DFT results

formula & theory & ΔEf [eV atom⁻¹] & expt. \\
\hline
CsCl-type TlCl & r2SCAN+rVV10 & -1.2 & formation enthalpy -204 kJ/mol (CsCl type) \\